Computed values

| Crystal | Symmetry | Case | Functional | Remark | Result | lab value |
|---|---|---|---|---|---|---|
| TaWSi4 | P6222 | compare: mixture | PBEsol against the same mixture | - | formation energy with respect to competing phases (PBEsol) 34 meV/atom | - |
| TaAsS2 | R-3m | - | r2SCAN+rVV10 | the magnetic order is undecided | magnetization M 0.15 μB/atom | - |
| Gd3Co2P5 | I4/mmm | - | r2SCAN | the magnetic order is undecided | largest atom-resolved magnetic moment 7.00 μ_B; μ_0M_s 0.35 T; abs((N_↑ − N_↓)/(N_↑ + N_↓)) at E_F 12 %; ferromagnetic stabilization energy relative to the lowest competing magnetic order -1 meV per magnetic atom | - |
| intermetallic SrMg2Pd(041) | Cmcm | - | r2SCAN+rVV10 | - | surface formation energy 0.80 J m⁻² | - |
| ruthenium vanadium antimonide Ru2VSb | Fm-3m | - | r2SCAN | - | theoretical density 10.32 g/cm³; ΔE vs. competing phases 72 meV/atom; E_coh per atom 5.17 eV per atom | - |
| hafnium mercury boride HfHgB | P-3m1 | - | r2SCAN | - | enthalpy of formation -0.58 eV per atom | - |
| YbB2 | P6/mmm | (11-20) surface | PBE | - | work function 2.78 eV | - |
| palladium boride Pd3B | Pnma | - | r2SCAN | - | theoretical density 10.78 g/cm³; ΔE vs. competing phases -8 meV/atom; E_coh per atom 4.89 eV per atom; density of states at the Fermi energy 0.36 per eV per atom | density = 10.925 g/cm³ (X-ray) |
| Sc2CBr2 | R-3m | - | r2SCAN+D4 | - | theoretical density 4.34 g/cm³ | - |
| layer of wurtzite-phase AlGaN2 10 micrometres thick containing 2 × 10¹⁵ dopants per cubic centimetre | - | - | PBE bands corrected to HSE06 with PBE electron-phonon scattering, in energy-diffusion and device equations | - | voltage at breakdown 2890 V | - |
| Pt/Pd(111), 250 °C, 100 Pa | - | - | PBE | counted from water less hydrogen | energy of O(ads) 1.29 eV | - |
| Si: silicon with 1 P added and 3 Si removed, in charge state +1, structure 3bdcb6 | - | - | PBEsol | - | energy relative to the starting structure 0.70 eV | - |